Calculated properties

Calculations on C_i in ordered In0.125Al0.875N [Cm] (ordered alloy, under the most favorable growth conditions for the defect, Δμ_C = 0 eV relative to the elemental phase) with r²SCAN with HSE06 band edges (remark: a lower state may be missing; an unsure finite-size correction; not checked against measurements) yield a formation energy in the +4 charge state with the Fermi level at the valence band maximum of -0.39 eV and a formation energy in the +3 charge state with the Fermi level at the valence band maximum of 0.54 eV.
Calculations on Hf0.5Zr0.5O2 (polar orthorhombic Pca2₁) doped with Y on 6.25% of the cation sublattice and charge-balanced by vacancies on 1.56% of O sites (polar-phase (111) in-plane lattice, ε∥ = -1%, this phase in its lowest-energy epitaxial orientation, single quasirandom Hf15Zr15Y2O63 supercell) with r²SCAN+rVV10 yield a V per cation of 33.51 Å³ and a σ∥ (mean in-plane stress, tensile positive) of -3.6 GPa.
With transition-state theory on optB88-vdW//r²SCAN+rVV10, we obtain for the reaction [CH3O3S]* + Ru(tmm)(CO)3 → [CH3O3S]Ru(tmm)(CO)2* + CO (Ru(tmm)(CO)3 = tricarbonyl(trimethylenemethane)ruthenium) at a full inhibitor layer of methanesulfonic acid (bound by MeSO3H → CH3SO3* + ½ H2; 5.7 per nm²) on clean Ru(0001) (1.57 nm² slab cell, gas phase at 10 Pa) (remark: not checked against measurements; a product has no bond to the surface, and might desorb; an unconfirmed saddle; with estimated vibrations) a base-10 logarithm of the per-site net rate in s⁻¹ at 150 °C, assuming no competing reactions of -13.1, a base-10 logarithm of the per-site net rate in s⁻¹ at 250 °C, assuming no competing reactions of -10.8 and a base-10 logarithm of the per-site net rate in s⁻¹ at 350 °C, assuming no competing reactions of -9.2.
Calculations on the gas-phase reaction NbF4(NMe2) → NbF4 + NMe2 with a collision-limit estimate on PBE0-D3(BJ) (remark: not checked against measurements) yield a log₁₀ of the upper-bound high-pressure-limit rate coefficient in s⁻¹ at 200 °C of -12.5, a log₁₀ of the upper-bound high-pressure-limit rate coefficient in s⁻¹ at 300 °C of -6.9 and a log₁₀ of the upper-bound high-pressure-limit rate coefficient in s⁻¹ at 400 °C of -3.0.